Computed values

We ran r2SCAN on the (112) TiAl3-type VPt3 surface and found that its workfunction is 5.16 eV.

We ran r2SCAN on the (10-12) Hg3Al2C surface (P63/mmc, #194) and found that its workfunction is 3.85 eV.

When the (116) LaRh2B2 surface (I4/mmm, #139) is calculated with PBEsol, the workfunction is 3.61 eV.

We ran r2SCAN+rVV10 on the (001) RbLa4InTe4 surface (P2/m, #10) and found that its workfunction is 0.91 eV.